r2SCAN meta-GGA gives WCo2B4 (space group Immm) a mass density of 10.07 g/cm^3, an energy of cohesion of 6.31 eV atom⁻¹ and a density of states at the Fermi energy of 0.22 per eV per atom.

r²SCAN+U gives K2Li3FeO4 (space group P21/c) a mass density of 2.93 g/cm^3 and an energy relative to competing phases of -14 meV per atom.

r²SCAN+rVV10 gives Mg2Ga2SeS4 (space group P3m1) a mass density of 3.53 g/cm^3, an energy relative to competing phases of 8 meV per atom and an energy of cohesion of 3.94 eV atom⁻¹.

r²SCAN+rVV10 predicts that CaGa4O7 (space group C2/c) has a mass density of 4.45 g/cm^3, an energy relative to competing phases of 27 meV per atom and an energy of cohesion of 5.20 eV atom⁻¹.

r²SCAN+U+rVV10 predicts that In2MoO6 (space group P42/mnm) has a mass density of 6.37 g/cm^3 and an energy relative to competing phases of 41 meV per atom.

r²SCAN+rVV10 gives Na2Pb3I8 (space group C2/m) a mass density of 5.25 g/cm^3, an energy relative to competing phases of 29 meV per atom and an energy of cohesion of 2.72 eV atom⁻¹.

r²SCAN+rVV10 predicts that Ca2Mg (space group Pnma) (no spin) has a mass density of 1.65 g/cm^3, an energy of cohesion of 2.12 eV atom⁻¹ and a density of states at the Fermi energy of 1.062 per eV per atom.

r²SCAN+rVV10 predicts that NaCuZrSe3 (space group Pnma) has a mass density of 5.23 g/cm^3, an energy relative to competing phases of -24 meV per atom and an energy of cohesion of 4.46 eV atom⁻¹.

r²SCAN+rVV10 gives Hf2N2S (space group P-3m1) a mass density of 9.81 g/cm^3, an energy relative to competing phases of 15 meV per atom and an energy of cohesion of 7.25 eV atom⁻¹.

r2SCAN meta-GGA gives Cu10Cd3Zn2Sn5S20 (space group C2) a mass density of 4.70 g/cm^3, an energy relative to competing phases of 7 meV per atom and an energy of cohesion of 3.56 eV atom⁻¹.

r²SCAN+U+rVV10 gives spinel ZnGa2O4 (space group Fd-3m) a mass density of 6.23 g/cm^3. In the lab, it shows a density of 6.08 g/cm³ (spinel, X-ray density).

r2SCAN meta-GGA predicts that Lu17Al6RuO36 (space group P1) has a mass density of 8.57 g/cm^3, an energy relative to competing phases of 67 meV per atom and an energy of cohesion of 6.95 eV atom⁻¹.

r²SCAN+rVV10 predicts that FeCd15Sn16As24P8 (space group P1) has a mass density of 5.46 g/cm^3, an energy relative to competing phases of 27 meV per atom, an energy of cohesion of 3.01 eV atom⁻¹ and a density of states at the Fermi energy of 0.00 per eV per atom.

r2SCAN meta-GGA gives TiNi27Si26 (space group Pm-3m) a mass density of 6.58 g/cm^3, an energy relative to competing phases of 236 meV per atom, an energy of cohesion of 4.93 eV atom⁻¹ and a density of states at the Fermi energy of 0.23 per eV per atom.

r2SCAN meta-GGA predicts that PbCu2CdSe3S (space group Cm) has a mass density of 6.06 g/cm^3, an energy relative to competing phases of 91 meV per atom, an energy of cohesion of 3.17 eV atom⁻¹ and a density of states at the Fermi energy of 0.20 per eV per atom.

r2SCAN meta-GGA gives CaCu3S3 (space group R-3) a mass density of 4.34 g/cm^3, an energy relative to competing phases of 33 meV per atom, an energy of cohesion of 4.09 eV atom⁻¹ and a density of states at the Fermi energy of 0.60 per eV per atom.

r2SCAN meta-GGA gives Na3BiMg2O6 (space group C2/m) a mass density of 5.09 g/cm^3 and an energy of cohesion of 4.19 eV atom⁻¹.

r2SCAN meta-GGA gives CaCu3MnRu3O12 (space group R-3) a mass density of 6.52 g/cm^3, an energy relative to competing phases of 19 meV per atom, an energy of cohesion of 4.91 eV atom⁻¹ and a density of states at the Fermi energy of 0.28 per eV per atom.

r²SCAN+U predicts that Cs3Cu4Hg(SO4)8 (space group P1) has a mass density of 3.83 g/cm^3 and an energy relative to competing phases of 66 meV per atom.

r2SCAN meta-GGA gives Y6O (space group Pnma) a mass density of 4.67 g/cm^3, an energy relative to competing phases of 67 meV per atom, an energy of cohesion of 4.79 eV atom⁻¹ and a density of states at the Fermi energy of 0.74 per eV per atom.

r2SCAN meta-GGA predicts that chalcopyrite AgAlSe2 (space group I-42d) has a mass density of 4.94 g/cm^3, an energy relative to competing phases of -49 meV per atom and an energy of cohesion of 3.62 eV atom⁻¹. As measured, it has a density of 5.07 g/cm³ (chalcopyrite, X-ray).

r2SCAN meta-GGA predicts that Pt3Te2 (space group R32) has a mass density of 13.12 g/cm^3, an energy relative to competing phases of 42 meV per atom, an energy of cohesion of 4.58 eV atom⁻¹ and a density of states at the Fermi energy of 0.31 per eV per atom.

r²SCAN+rVV10 gives Sr3GeS4 (space group Pmn21) a mass density of 3.65 g/cm^3, an energy relative to competing phases of 56 meV per atom and an energy of cohesion of 4.69 eV atom⁻¹.

r²SCAN+rVV10 predicts that Pb3SnO5 (space group P21) has a mass density of 8.33 g/cm^3, an energy relative to competing phases of 127 meV per atom and an energy of cohesion of 4.35 eV atom⁻¹.